DFT results

HISS predicts that an O vacancy with added 2 F near the interface of monoclinic HfO2(001) on amorphous SiO2 (2.5 Å into the monoclinic HfO2 from interface 1) (remark: one site in one model; not checked against measurements) has an Eb relative to 2 free F atoms (positive if bound), at fixed charge q = +2 of 6.09 eV, an Eb relative to 2 free F atoms (positive if bound), at fixed charge q = +1 of 8.97 eV, an Eb relative to 2 free F atoms (positive if bound), at fixed charge q = 0 of 11.38 eV, a binding energy (positive if bound) relative to 2 free F atoms (Fermi level at the VBM of monoclinic HfO2) of 6.09 eV, a binding energy (positive if bound) relative to 2 free F atoms (Fermi level at mid-gap of monoclinic HfO2) of 9.64 eV and a binding energy (positive if bound) relative to 2 free F atoms (Fermi level at the CBM of monoclinic HfO2) of 10.47 eV.